DFT results

WTeO6 (P4/mmm, tetragonal) was studied in DFT (PBE) (remark: doubtful: it includes the strain energy of another functional's geometry), where its E_f equals -1.40 eV atom⁻¹.
Within DFT (PBEsol), Ge2BiSbTe5 (P1) (P1 order with 67% unlike pairs) is found to have an atomic volume of 30.4 A^3/atom.
Cd4Zn2S5Te (P3m1) (at 2 GPa) was studied in PBE0+D4, where its theoretical E_gap equals 1.82 eV.
Ru5CuAl6 (Cmmm) was studied in DFT (PBE) (remark: doubtful: it includes the strain energy of another functional's geometry), where its E_f equals -0.63 eV atom⁻¹.
HfSi5C6 (P3m1) was studied in GFN1-xTB (tight binding), where its lowest zone-center optical phonon frequency (negative if imaginary) equals 46.31 cm^-1.
Pb2ZrSnO6 (P4/mmm, tetragonal) was studied in DFT (PBE), where its theoretical direct band gap equals 2.376 eV.
Within DFT (PBE), Sc2InN3 (P-3m1, trigonal) is found to have a Hill shear modulus of 114.6 GPa, a VRH Young's modulus of 285.2 GPa, a C11 of 372.8 GPa, a C12 of 103.3 GPa and a C13 of 89.54 GPa.
Within LAK, Sr2FeTaO6 (P4/mmm) (remark: doubtful: it includes the strain energy of another functional's geometry) is found to have an E_f of -3.00 eV atom⁻¹.
Ga4TeSeS2 (P3m1, trigonal) was studied in PET-OMat-S+D3(BJ) (machine-learned potential), where its lowest zone-center optical phonon frequency (negative if imaginary) equals 12.46 cm^-1.
ordered Cs0.25K0.75Cl (Pm-3m, cubic) (under biaxial strain of +1.6% in the (001) plane, other dimensions fixed) was studied in DFT (PBE), where its theoretical E_gap equals 4.49 eV.
Within PET-OMat-S (machine-learned potential), Pb2MnCdO4 (P4/mmm, tetragonal) (remark: doubtful: it relaxed to a cell whose proportions differ from the given one's by over 8%) is found to have a max. Γ phonon freq. (computed cell) of 589.8 cm^-1.
Within DFT (PBE), ordered Ge0.5Si2.5N4 (I-4, tetragonal) is found to have an atomic volume of 10.0 A^3/atom.